{"formula": "TiCr6Ge6", "sg": "P6/mmm", "xc": "DFT-PBE", "heat of formation [eV atom⁻¹]": -0.12}
{"formula": "Cu2CdO4", "sg": "I41/a", "xc": "SevenNet-0 (machine-learned potential)", "heat of formation [eV atom⁻¹]": -0.71}
{"formula": "monoclinic SnSSe", "sg": "Cm, #8", "case": "ordering with Cm symmetry, 42% of pairs unlike", "xc": "SevenNet-l3i5+D3(BJ) (machine-learned potential)", "heat of formation [eV atom⁻¹]": -0.45}
{"formula": "hexagonal CaY₆Li intermetallic", "sg": "P-6m2, #187", "xc": "PET-MAD-S 1.6 (machine-learned potential)", "heat of formation [eV atom⁻¹]": 0.17}
{"formula": "tetragonal magnesium zinc oxide MgZnO₂", "sg": "I-42d, #122", "xc": "PBE+D3(BJ)", "heat of formation [eV atom⁻¹]": -2.06}
{"formula": "orthorhombic silver calcium aluminum arsenide AgCaAlAs₂", "sg": "Pmmm, #47", "xc": "PET-OMat-S (machine-learned potential)", "heat of formation [eV atom⁻¹]": -0.13}
{"formula": "Li2H2AsCl", "sg": "Pmm2", "xc": "PET-OMat-S (machine-learned potential)", "heat of formation [eV atom⁻¹]": -0.67}
{"formula": "moschelite (HgI)", "xc": "SevenNet-0+D3(BJ) (machine-learned potential)", "heat of formation [eV atom⁻¹]": -0.47, "measured": "formation enthalpy = -121.34 kJ/mol for Hg2I2 (298 K)"}
{"formula": "rhombohedral lanthanum vanadium oxide LaV₅O₁₂", "sg": "R-3m, #166", "xc": "PBE+U", "heat of formation [eV atom⁻¹]": -2.44}
{"formula": "tetragonal iron tantalum oxide FeTaO₄", "sg": "I4₁md, #109", "xc": "PBE+U", "heat of formation [eV atom⁻¹]": -2.66}
{"formula": "hexagonal aluminum nitride AlN", "sg": "P-6m2, #187", "case": "WC-type starting geometry", "xc": "DFT-PBE", "remark": "doubtful: it includes the strain energy of another functional's geometry", "heat of formation [eV atom⁻¹]": -0.55, "measured": "AlN (P63mc): formation enthalpy = -76.47 kcal/mol, or -1.658 eV/atom (single crystal, 298.15 K, direct nitridation calorimetry)"}
{"formula": "trigonal CuCoNiAl₃ intermetallic", "sg": "P3m1, #156", "xc": "PET-OMat-S (machine-learned potential)", "heat of formation [eV atom⁻¹]": -0.48}
{"formula": "rhombohedral calcium rhodium iron oxide Ca₃RhFeO₆", "sg": "R-3c, #167", "xc": "PBE+U", "heat of formation [eV atom⁻¹]": -2.49}
{"formula": "rhombohedral sodium niobium selenide NaNbSe₃", "sg": "R3c, #161", "xc": "DFT-r2SCAN", "heat of formation [eV atom⁻¹]": -0.89}
{"formula": "monoclinic vanadium zirconium titanium nitride VZrTi₂N₄", "sg": "C2/m, #12", "xc": "DFT (LDA)", "remark": "doubtful: it includes the strain energy of another functional's geometry", "heat of formation [eV atom⁻¹]": -2.15}
{"formula": "trigonal Cd₃SSe₂", "sg": "P-3m1, #164", "xc": "DFT (LDA)", "heat of formation [eV atom⁻¹]": -0.49}
{"formula": "tetragonal gold gallium aluminum sulfide Au₂GaAlS₄", "sg": "I-4, #82", "xc": "DFT-PBE", "heat of formation [eV atom⁻¹]": -0.47}
{"formula": "rhombohedral Cu₃AsSe₃", "sg": "R3c, #161", "xc": "DFT-PBEsol", "heat of formation [eV atom⁻¹]": -0.06, "measured": "Cu3AsSe3 (phase not stated): formation enthalpy = -151.5 kJ/mol (298 K, EMF)"}
{"formula": "CaMg2", "sg": "I4/mmm", "xc": "DFT (LDA)", "heat of formation [eV atom⁻¹]": -0.07, "measured": "CaMg2 (P63/mmc): formation enthalpy = -39.3 kJ/mol"}
{"formula": "Tl4C3", "sg": "R-3m", "xc": "SCAN", "remark": "doubtful: it includes the strain energy of another functional's geometry", "heat of formation [eV atom⁻¹]": 1.59}
{"formula": "trigonal Mo₂Re₂SSe₇", "sg": "P3m1, #156", "xc": "rev-vdW-DF2", "heat of formation [eV atom⁻¹]": -0.44}
{"formula": "trigonal barium beryllium telluride BaBeTe₂", "sg": "P3m1, #156", "xc": "DFT-PBE", "heat of formation [eV atom⁻¹]": -0.57}
{"formula": "trigonal InGaPSb", "sg": "P3m1, #156", "xc": "DFT-PBEsol", "heat of formation [eV atom⁻¹]": -0.17}
{"formula": "triclinic InGa₂Sb₃As₂P₄", "sg": "P1, #1", "xc": "PET-MAD-S 1.6 (machine-learned potential)", "heat of formation [eV atom⁻¹]": 0.00}
{"formula": "tetragonal potassium lanthanum titanium oxide KLaTi₂O₆", "sg": "P4/mmm, #123", "xc": "DFT-PBEsol", "heat of formation [eV atom⁻¹]": -3.19}
{"formula": "orthorhombic SnGe₂SiO₈", "sg": "Immm, #71", "xc": "DFT-PBEsol", "heat of formation [eV atom⁻¹]": -1.97}
{"formula": "orthorhombic BN", "sg": "Fmm2, #42", "xc": "SevenNet-l3i5 (machine-learned potential)", "remark": "doubtful: it includes the strain energy of another functional's geometry", "heat of formation [eV atom⁻¹]": -1.30, "measured": "BN (hexagonal, P63/mmc): formation enthalpy = -254.4 kJ/mol (298 K)"}
{"formula": "hexagonal iron arsenide FeAs", "sg": "P6₃/mmc, #194", "case": "starting from the P63/mmc structure", "xc": "MS2", "remark": "doubtful: it includes the strain energy of another functional's geometry", "heat of formation [eV atom⁻¹]": -0.14, "measured": "FeAs (westerveldite, Pnma): formation enthalpy = -43.51 kJ/mol (298.15 K)"}
{"formula": "cubic CoTiAl intermetallic", "sg": "F-43m, #216", "xc": "DFT-r2SCAN", "heat of formation [eV atom⁻¹]": 0.51}
{"formula": "monoclinic Mg₄SSe₂Te", "sg": "Cm, #8", "xc": "BLYP", "heat of formation [eV atom⁻¹]": -1.38}
{"formula": "orthorhombic potassium lead arsenide K₂PbAs₂", "sg": "Ibam, #72", "xc": "rev-vdW-DF2", "remark": "doubtful: it includes the strain energy of another functional's geometry", "heat of formation [eV atom⁻¹]": -0.25}
{"formula": "hexagonal ScH₂Cl", "sg": "P6/mmm, #191", "xc": "PET-OMAD-S (machine-learned potential)", "heat of formation [eV atom⁻¹]": -1.04}